Computed values

According to r2SCAN meta-GGA, Hg2MgSTe2 [Cm] has an average first-shell bond length around the Mg site of 2.427 Å.